Formula & Symmetry & Functional & Result \\
\hline
CrO6P2 & C2/c, no. 15 & r2SCAN+U & hole mass along the a-axis 1.5 m0; mh* (∥ b) 1.9 m0 \\
AlO3Rh & P63/mmc, no. 194 & r2SCAN & enthalpy of formation -2.08 eV per atom \\
RbAsBrF3 & P-1 & r2SCAN & mean Bader charge on rubidium atoms 0.91 e; mean Bader charge on arsenic atoms 1.94 e; mean Bader charge on bromine atoms -0.68 e; mean Bader charge on fluorine atoms -0.72 e \\
Ge3In3Y2 & Pmmm, no. 47 & r2SCAN & mean Bader charge on yttrium atoms 1.56 e; mean Bader charge on indium atoms -0.21 e; mean Bader charge on germanium atoms -0.83 e \\
Ba3Rh4In4 & I-43m & r2SCAN & electric field gradient Vzz at Ba -16.8 ×10²¹ V/m²; asymmetry parameter of the electric field gradient at Ba 0.00; modulus of the barium nuclear quadrupole coupling e²Qq/h 96.0 MHz; highest-frequency Ba NQR line 48.0 MHz; electric field gradient Vzz at Rh -3.09 ×10²¹ V/m²; asymmetry parameter of the electric field gradient at Rh 0.00 \\
AlC2Mn2Ti & P63/mmc, no. 194 & r2SCAN & Ti 3d orbital occupancy per atom 2.9; barycentre of the filled part of the Ti 3d band referenced to the Fermi energy -3.57 eV; Mn 3d orbital occupancy per atom 5.7; barycentre of the filled part of the Mn 3d band referenced to the Fermi energy -2.93 eV; Al 3p orbital occupancy per atom 2.4; barycentre of the filled part of the Al 3p band referenced to the Fermi energy -3.59 eV \\
CRu2Y2Zn2 & C2/m, no. 12 & r2SCAN & C 2p orbital occupancy per atom 3.1; barycentre of the filled part of the C 2p band referenced to the Fermi energy -4.51 eV \\
S2SeTl6 & C2/m, no. 12 & r2SCAN+rVV10 & volume 30.6 A^3/atom \\
Ga2Hf6Ru & P-62m, no. 189 & r2SCAN & absorption cross section per unit volume of a small sphere in water from 400 to 700 nm 14 μm²/μm³; absorption cross section per unit volume of a small sphere in water from 700 to 1350 nm 5.7 μm²/μm³ \\
Ga4Sn2Sr & C2/c, no. 15 & r2SCAN & worst-axis ρ0λ 58.0 ×10⁻¹⁶ Ω m² \\
η-Co3Mo3N & - & r2SCAN & density of states at the Fermi energy 0.64 per eV per atom \\
As2MnNiSr & I-4m2, no. 119 & r2SCAN & calculated band gap 0.00 eV \\
Al2CS & I-42d, no. 122 & r2SCAN & density-of-states mass of conduction electrons 0.34 m0; effective density of states for electrons at T = 300 K 5.1e+18 per cm³; energy separation to the next conduction band 1.83 eV; mh* 0.85 m0; valence band DOS mass 3.0 m0; valence band effective density of states Nv at 300 K 1.3e+20 per cm³ \\
GaSrZn2 & Amm2, no. 38 & r2SCAN & volume 21.8 A^3/atom \\
B2CNi2Tm & I4/mmm, no. 139 & r2SCAN & plasma energy ħω_p 4.78 eV; rms Fermi velocity ⟨v_F²⟩^(1/2) 4.02 ×10⁵ m/s; ρλ 9.81 ×10⁻¹⁶ Ω m²; lowest plasma frequency ωp 4.53 eV; ωp,max 4.90 eV; figure of merit ρλ along the optimal transport axis 9.53 ×10⁻¹⁶ Ω m² \\
CrV2W & Immm, no. 71 & r2SCAN & plasma energy ħω_p 6.35 eV; rms Fermi velocity ⟨v_F²⟩^(1/2) 4.58 ×10⁵ m/s; ρλ 6.29 ×10⁻¹⁶ Ω m²; lowest plasma frequency ωp 5.70 eV; ωp,max 6.81 eV; figure of merit ρλ along the optimal transport axis 5.75 ×10⁻¹⁶ Ω m² \\
OsTaTe4 & Pmn21, no. 31 & r2SCAN+rVV10 & Os–Te nearest-neighbor distance 2.67 Å; Ta–Te nearest-neighbor distance 2.68 Å \\
LaY3Pt2 & Pmc21 & r2SCAN & shear modulus 20.2 GPa; Young's modulus E 55.0 GPa; Poisson's ratio (μ) 0.37; mass per unit volume 8.45 g cm⁻³; incompressibility K 67.8 GPa; universal elastic anisotropy (AU) 0.77 \\
infinite-layer CuO2Sr & - & r2SCAN & energy separation to the next valence band of the same spin 0.98 eV \\
Ga3Ir2La3 & C2/m, no. 12 & r2SCAN & mean La Bader volume 23.3 Å^3; mean Ir Bader volume 24.3 Å^3; mean Ga Bader volume 24.5 Å^3 \\
NiRh3Ti4 & P4/mmm, no. 123 & r2SCAN & 3d-projected local density of states at the Fermi level per eV per titanium atom 1.54; 3d-projected local density of states at the Fermi level per eV per nickel atom 0.79; 4d-projected local density of states at the Fermi level per eV per rhodium atom 0.51 \\
CuFPPu & P4/nmm, no. 129 & r2SCAN & saturation magnetic polarisation Js 0.94 T; spin polarization at the Fermi level 79 % \\
GdP & Fm-3m, no. 225 & r2SCAN & maximum integrated spin magnetization within an atomic sphere 7.02 μB \\
CoPd2Pt5 & Fmmm, no. 69 & r2SCAN & calculated band gap 0.00 eV \\